Calculated properties

Formula, System, Method, Remark, Result
clean monoclinic ZrO2(-111) substrate after RuO4 adsorption, "coverage 0.75 per nm², intact", ωB97M-V//r2SCAN+rVV10, not checked against measurements, adsorption energy E_ads (negative = exothermic) -1.04 eV
C2H2 adsorbed on Ir(111) precovered with 3.9 C per nm², 1.03 nm² cell, optB88-vdW//rev-vdW-DF2, the same calculation in rev-vdW-DF2 missed its lab check on clean surfaces; the search may have missed a lower arrangement of the layer, E_ads (negative if bound) -2.38 eV; weakening of adsorption relative to the clean surface (positive if weaker) 0.51 eV
SiHCl3 on Si-terminated Mo5Si3(110), -, optB88-vdW//rev-vdW-DF2, the same calculation in rev-vdW-DF2 missed its lab check, "E_ads (negative if bound) -0.47 eV; energy of formation from HCl(g), SiH4(g) and H2(g) -2.97 eV"
H2O on rutile TiO2(110) with a fluorinated surface of 5.2 terminal and 5.2 bridging F per nm², "coverage 0.87 per nm², intact", HSE06-D3//r2SCAN+rVV10, "not checked against measurements; depends on the slab's thickness; the surface is metastable, as it has a lower form", adsorption energy E_ads (negative = exothermic) -0.43 eV
atomic hydrogen on the bare Cu(110) surface, coverage 0.93 per nm², vdW-DF2, the same calculation in r2SCAN+rVV10 missed its lab check, adsorption energy E_ads (negative = exothermic) -2.41 eV; Ead referenced to 0.5 H2 0.03 eV
C6H6 bound to the Si-terminated (210) face of TiSi (unit cell with b < c < a), -, RPBE//rev-vdW-DF2, the same calculation in rev-vdW-DF2 missed its lab check, E_ads (negative if bound) 0.22 eV; E_form using CH4 gas and H2 gas as references 7.22 eV
"atomic O adsorbed on bare cubic TaN(100), distorted", coverage 0.65 per nm², r2SCAN+rVV10, "this method missed its lab check; a lower magnetic state wasn't used; distant slab atoms move, so it may depend on the cell's size; the thin slab distorts; the surface is metastable, as it has a lower form; a bond of the surface opens", adsorption energy E_ads (negative = exothermic) -7.19 eV; Ead referenced to 0.5 O2 -4.36 eV
SiCl(CH3)3 adsorbed on Ru(0001), -, r2SCAN+rVV10//rev-vdW-DF2, the same calculation in rev-vdW-DF2 missed its lab check, "E_ads (negative if bound) -0.88 eV; ΔE_form (ref. CH4(g), SiH4(g), HCl(g), H2(g)) -1.22 eV"
"hexafluorobutadiene adsorbed on Si(111), with one H on each top Si atom", "coverage 0.87 per nm², intact", r2SCAN+rVV10, not checked against measurements, adsorption energy E_ads (negative = exothermic) -0.30 eV
H2S adsorbate on a hydroxylated In2O3(111) surface (bixbyite structure) with a bridging OH coverage of 3.4 per nm², "coverage 0.56 per nm², intact", RPA+rSE@PBEsol//r2SCAN+rVV10, "not checked against measurements; at best metastable, as a reacted form is lower in r2SCAN+rVV10", adsorption energy E_ads (negative = exothermic) -0.54 eV
XeF2 on an isolated monolayer of MoS2, "coverage 0.72 per nm², intact", rev-vdW-DF2//r2SCAN+rVV10, not checked against measurements, adsorption energy E_ads (negative = exothermic) -0.23 eV
"O3 adsorbed on TiN(111), with a full layer of NH in the places of the next N", "coverage 1.08 per nm², intact", vdW-DF2, "not checked against measurements; an idealized termination; at best metastable, as a reacted form is lower in r2SCAN+rVV10; a bond of the surface opens", adsorption energy E_ads (negative = exothermic) -3.51 eV